C<sub>4</sub>H<sub>6</sub>CuO<sub>6</sub> [P2<sub>1</sub>/c, #14] was studied in r2SCAN+rVV10, where its formation energy equals -0.78 eV/atom.

BiSn [P4/nmm, #129] was studied in r2SCAN+rVV10, where its formation energy equals 0.09 eV/atom.

Ca4Pd2Zn3 [C2/m] was studied in DFT (r2SCAN), where its formation energy equals -0.46 eV/atom.

In experiments on La2Te3 (I-43d), the formation enthalpy is -187.5 kcal/mol (298 K). Within r2SCAN+rVV10, lanthanum(III) telluride (La<sub>2</sub>Te<sub>3</sub>) [I-42d, #122] is found to have a formation energy of -1.87 eV/atom.

AuBa<sub>12</sub>Pd<sub>5</sub> [C2/m, #12] was studied in r2SCAN+rVV10, where its formation energy equals -0.43 eV/atom.

Cu<sub>3</sub>Fr<sub>3</sub>S<sub>8</sub>Ta<sub>2</sub> [C2, #5] was studied in r2SCAN+rVV10, where its formation energy equals -1.14 eV/atom.

AsCdPd<sub>5</sub> [P4/mmm, #123] was studied in DFT (r2SCAN), where its formation energy equals -0.41 eV/atom.

Within DFT (r2SCAN), HKO<sub>6</sub>SiU [P2<sub>1</sub>, #4] is found to have a formation energy of -2.76 eV/atom.

Ga<sub>2</sub>Mg<sub>6</sub>Mn [Cm, #8] was studied in DFT (r2SCAN), where its formation energy equals -0.04 eV/atom.

Mg<sub>5</sub>Rh<sub>2</sub> [P6<sub>3</sub>/mmc, #194] was studied in DFT (r2SCAN), where its formation energy equals -0.37 eV/atom.

Within DFT (r2SCAN), C<sub>2</sub>RuTa<sub>4</sub> [Cmcm, #63] is found to have a formation energy of -0.57 eV/atom.

Within DFT (r2SCAN), BaMg11Au [C2/m] is found to have a formation energy of -0.15 eV/atom.